At the HSE level, a neutral Zn_Mg center in MgZn3SeTe3 (Pmm2, no. 25) (relative to the pure elements, supercell of 32 atoms) shows an E_f of 0.99 eV.
According to TPSS, a neutral O_i center in palladium(II) sulfide (P-3m1, no. 164) (Pd-rich chemical potentials, 36 atoms per supercell, biaxial ε∥ = +2% in (0001)) (remark: doubtful: it includes the strain energy of another functional's geometry) has an E_f of 0.45 eV.
According to AM05, a neutral Va_Cu center in CrPt6Cu (Fm-3m, no. 225) (relative to the pure elements, supercell of 32 atoms) (remark: doubtful: it includes the strain energy of another functional's geometry) has an E_f of 1.35 eV.
According to PET-MAD-S 1.6 (machine-learned potential), a neutral Va_Ag center in Ca3PdAg2 (P4/mmm, no. 123) (relative to the pure elements, supercell of 24 atoms) has an E_f of 0.72 eV.